First-principles data

bare cubic-phase TaN(100) with a distortion, reaction MoO2Cl2 → MoOCl2* + O* at a full inhibitor layer of aniline (bound by aniline → C6H6N* + ½ H2; 3.9 per nm²), cell footprint 1.54 nm², gas pressure set to 10 Pa by transition-state theory on optB88-vdW//r2SCAN+rVV10 (remark: not checked against measurements; from a constrained structure, not a true saddle; its electronic state is in doubt; other bonds change too; the ideal slab's distortion is peculiar to this cell; with estimated vibrations) → log10(k_rev/s⁻¹) at 400 °C -3.7, log10 of the probability of reaction per gas-surface collision at 400 °C -0.8
bare Cu(111), reaction Ru(dmpd)2 → C14H21Ru* + H* (by C-H scission; Ru(dmpd)2 = bis(2,4-dimethylpentadienyl)ruthenium) at a full inhibitor layer of butanethiol (bound by BuSH → C4H9S* + ½ H2; 6.1 per nm²), less one molecule per cell,, 1.48 nm² cell, gas at 10 Pa by transition-state theory on rev-vdW-DF2//r2SCAN+rVV10 (remark: not checked against measurements; a higher saddle may lie on the way; a product has no bond to the surface, and might desorb; a surface atom is drawn up, over an unknown barrier; an unconfirmed saddle; with estimated vibrations) → log10(k_rev/s⁻¹) at 250 °C -2.0
bare W(110) surface, reaction [C7H17NO2Si]H* + Hf(NMe2)4 → [C7H17NO2Si]Hf(NMe2)3* + HNMe2 (Hf(NMe2)4 = tetrakis(dimethylamido)hafnium) at a full inhibitor layer of (3-aminopropyl)triethoxysilane (bound by APTES → SiC7H18NO2* + C2H5O*; 1.3 per nm²), cell footprint 1.48 nm², gas pressure set to 10 Pa by transition-state theory on optB88-vdW//r2SCAN+rVV10 (remark: not checked against measurements; the reference layer relaxed to a lower form; with estimated vibrations) → log10(k_rev/s⁻¹) at 250 °C 7.2, activation energy from the local Arrhenius slope for gaseous product desorption at 250 °C 0.77 eV, log10 of the desorption rate constant of the gaseous product in s⁻¹ at 250 °C 10.7, log10 of the probability of reaction per gas-surface collision at 250 °C -9.2
amorphous HfO2 with 6.7 OH per nm², reaction O-H* + HfCp(NMe2)3 → O-Hf(C5H5)(NMe2)2* + HNMe2 (HfCp(NMe2)3 = (cyclopentadienyl)tris(dimethylamido)hafnium) at a full inhibitor layer of acetic acid (bound by AcOH + OH* → C2H3O2* + H2O; 6.7 per nm²), less one molecule per cell,, 1.19 nm² cell, gas at 10 Pa by transition-state theory on r2SCAN+rVV10 (remark: not checked against measurements; a surface atom is drawn up, over an unknown barrier; from a constrained structure, not a true saddle; one patch of a glass that a learned potential made; other bonds change too; the inhibitors move aside, over an unknown barrier; the top may be a constrained point on the way into the layer; with estimated vibrations) → log10(k_rev/s⁻¹) at 250 °C -4.8